First-principles data

compound & symmetry & functional & formation energy [eV per atom] \\
\hline
Ca$_2$CoNi$_3$P$_4$ & #115 & DFT-PBEsol & -0.9 \\
Ca2CrVO6 & C2/m & DFT-r2SCAN & -2.9 \\